Simulation summary

crystal	space group	case	functional	remark	result
ordered Sn0.5Si0.5C3	P3m1, no. 156	-	DFT (PBEsol)	without LO-TO splitting	highest zone-center phonon frequency 1173 cm-1
HfVGe4	C2/m, no. 12	-	PET-OMat-S (machine-learned potential)	-	lowest optical phonon at the zone centre (negative if imaginary) 100.4 cm⁻¹
TiHf2B6	P6/mmm, no. 191	-	DFT (PBEsol)	-	bulk modulus 264 GPa
CaIrAl4Si2	P4/mmm, no. 123	-	DFT (PBEsol)	-	volume 17.8 Å³/atom
PdCu6Ge	P-6m2	-	DFT-LDA	-	volume 11.9 Å³/atom
VW3N4	Amm2, no. 38	-	DFT (PBEsol)	-	phonon-limited resistivity at 300 K 17.5 μΩ cm
In3Al2N4As	R3m	-3% biaxial strain in the (10-10) plane	HSE06 hybrid DFT	-	theoretical band gap 0.00 eV
SrZn2InSi	I4mm	-	DFT (PBEsol)	-	lowest optical phonon at the zone centre (negative if imaginary) 56.51 cm⁻¹; resistivity from phonons at 300 K (in the basal plane) 13.56 μΩ cm; resistivity from phonons at 300 K (along c) 39.61 μΩ cm; electron-phonon coupling constant λ 0.290; electrons' mean free path at 300 K 13.56 nm